{"formula": "Rb2Mg2BiAs", "sg": "Imma", "xc": "r2SCAN", "electron effective mass [m₀]": 0.13}